Computed values

At the MACE-MPA-0 (machine-learned potential) level, ZrSn2SiO6 (#38) shows a formation enthalpy of -2.35 eV per atom.